Calculated properties

GeI6ScTl (P312, No. 149) by r2SCAN (remark: without LO-TO splitting) => highest optical phonon frequency at Γ 208 1/cm